{"formula": "hydroxylated α-cristobalite SiO2(101) with 4.9 single silanols per nm²", "case": "reaction O-Hf(C5H5)(NMe2)2* + O3 → O-Hf(C5H5)(NMe2)(NMeCH2-OOOH)* (oxidant's insertion; following O-H* + HfCp(NMe2)3 → O-Hf(C5H5)(NMe2)2* + HNMe2; the grafted Hf is bonded to one O of the surface), A = 1.63 nm² per surface cell", "xc": "r2SCAN+rVV10", "remark": "an electron probably moves on adsorption; the surface has already gained unpaired spins", "ZPE contribution to the surface reaction barrier Ea, referenced to the adsorbed reactant [eV]": -0.05, "zero-point energy correction to the adsorption energy before reaction [eV]": 0.02}
{"formula": "otherwise H-covered Si(001)-2×1", "case": "reaction H2O(g) → OH* + H* (dissociative adsorption) at the two atoms of one dimer (bare Si and bare Si), 2.36 nm² cell", "xc": "r2SCAN+rVV10", "ZPE contribution to the surface reaction barrier Ea, referenced to the adsorbed reactant [eV]": -0.15, "ΔE_ZPE of the TS with respect to the separated reactants [eV]": -0.05, "zero-point energy correction to the adsorption energy before reaction [eV]": 0.10, "change in zero-point energy from the separated reactants to the product [eV]": 0.01}